First-principles data

[RPBE//r²SCAN+rVV10] pristine TiN(100), reaction EtSH → SEt* + H* (by S-H scission, on the surface's metal atoms; EtSH = ethanethiol), slab cell with a surface area of 1.16 nm² (remark: r2SCAN+rVV10 missed its lab check on barriers; a structure isn't fully relaxed; its electronic state is in doubt): activation energy E_a referenced to the adsorbed state = 0.68 eV, E_TS relative to the separated reactants = 0.73 eV
[HSE06-D3(BJ)//r²SCAN+rVV10] SiOCH modeled as methylated amorphous SiO2 with 2.8 Si-CH3 and 1.4 OH groups per nm², following O-H* + MoCl5 → O-MoCl4* + HCl, reaction MoCl4* + H2 → MoHCl3* + HCl, slab cell with a surface area of 1.45 nm² (remark: not checked against measurements; from a constrained structure, not a true saddle; one patch of a glass that a learned potential made; the reference surface relaxed to a lower form; the slab may have a lower form): activation energy E_a referenced to the adsorbed state = 0.61 eV, E_TS relative to the separated reactants = 0.56 eV
[rev-vdW-DF2//r²SCAN+rVV10] AlN(10-10) with adsorbed NH2 (one per top Al) and H (one per top N), reaction N-H* + AlMe2(OiPr) → N-AlMe(OiPr)* + CH4 (first ligand exchange), lateral cell area of 0.93 nm² (remark: r2SCAN+rVV10 missed its lab check on barriers; a higher saddle may lie on the way; other bonds change too): E_a (relative to the adsorbed state) = 1.10 eV, E_TS relative to separated reactants = -0.40 eV, E_a,rev (from adsorbed products) = 2.01 eV
[HSE06-D3(BJ)//r²SCAN+rVV10 with a CCSD(T) cluster correction] otherwise H-saturated Si(110), reaction SiHCl3(g) → SiHCl2* + Cl* (dissociative adsorption; SiHCl2 goes to the Ge atom and Cl to the Si atom) at two bonded surface atoms (bare Si and bare Ge), lateral cell area of 1.25 nm² (remark: r2SCAN+rVV10 missed its lab check on barriers): E_a (relative to the adsorbed state) = 0.37 eV, E_TS relative to separated reactants = -0.07 eV, ΔE‡_rev = 2.18 eV, maximum uphill energy along the reaction pathway, from any state to any later one = 0.37 eV